{"formula": "WMo5", "sg": "P2/m", "case": "-1% uniaxial strain along [100]", "xc": "PET-OMat-S (machine-learned potential)", "volume [Å³ per atom]": 15.8}